{"formula": "ordered Sc0.5In0.5N", "sg": "R-3m, no. 166", "case": "under biaxial strain of -1.2% in the (0001) plane", "xc": "PBE", "volume [Å³/atom]": 12}
{"formula": "ordered Cs0.5Li0.5PbCl3", "sg": "P4/mmm, no. 123", "xc": "LDA", "volume [Å³/atom]": 33}